Computed values

gas-phase dissociation RhCp(CO)(NMe3) → RhCp(CO) + NMe3 by ωB97M-V//ωB97X-D3(BJ) (remark: not checked against measurements; a ground state's spin is unsure) -> bond dissociation energy at 0 K 1.42 eV